DFT results

| Formula | System | Functional | Remark | Relative energy vs. 0.75 rutile TiO₂ + 0.25 rutile SnO₂ [meV per formula unit] |
|---|---|---|---|---|
| a (110) superlattice of rutile TiO2 and SnO2 | 3 and 1 cation planes in turn, stress-free | HSE06 on r²SCAN+rVV10 geometries | not checked against measurements; the rutile cell can't hold a distortion that may lower it | 76.2 |